Simulation summary

Neutral S on the Se site (site 2 of 3) in trigonal ordered TaMoS2.5Se1.5 in P3m1 (48 atoms/cell) was studied in r²SCAN+D3(BJ), where its avg. 1NN radial relaxation around the defect (+ outward, − inward) equals -0.030 Å.
Within DFT-r2SCAN, K2As3 in Fmmm is found to have an a-axis length of 8.758 Å, a b lattice parameter of 9.821 Å and a unit-cell parameter c of 14.85 Å.
Cd substituting for Hg in triclinic CuHgF5 in P-1 (1 out of 4) was studied in DFT-r2SCAN, where its total spin moment per cell equals 0.000 Bohr magnetons and its largest on-site spin moment equals 1.085 Bohr magnetons.
Sb substituting for Se (site 7 of 8) in trigonal ordered Hf0.5Zr0.5SnSe4 in P3m1 (1 out of 32) was studied in BEEF-vdW (remark: doubtful: the moment doesn't fit the electron count, so bands are partly filled on this k-mesh), where its total spin moment per cell equals 0.738 Bohr magnetons and its largest on-site spin moment equals 0.135 Bohr magnetons.
the tetragonal MgAg2GeS4 (1 0 0) surface in I-4 (14.1 Å thick) was studied in DFT (LDA), where its EA equals 5.1 eV.
Rh substituting for Mg in rhombohedral MgCN2 in R-3m (1 out of 16) was studied in DFT-PBEsol, where its total spin moment per cell equals 1 Bohr magnetons and its largest on-site spin moment equals 0.533 Bohr magnetons.
Within r²SCAN+SOC, trigonal Sr2PtSn6 in P-3m1 is found to have a heat of formation of -0.5 eV atom⁻¹.
Within DFT-PBEsol, hexagonal Be2Hf in P6/mmm is found to have a density of states N(E) averaged over approximately E_F ± 0.2 eV of 0.541 states/eV per atom and an average v_F of 4.882 10⁵ m/s.